DFT results

monoclinic In$_5$GaP$_4$Sb$_2$ [Cm], +1.6% (001) biaxial strain by r2SCAN => longest Ga–neighbour distance in the first coordination sphere 2.652 Å, (001) out-of-plane strain -1.320 %
trigonal Hg$_3$Zn$_5$S$_5$Se$_3$ [P3m1], +0.5% (0001) biaxial strain by Stillinger-Weber (force field) => strain energy per atom 0.414 meV atom⁻¹, average in-plane normal stress (+ tensile, − compressive) 0.578 GPa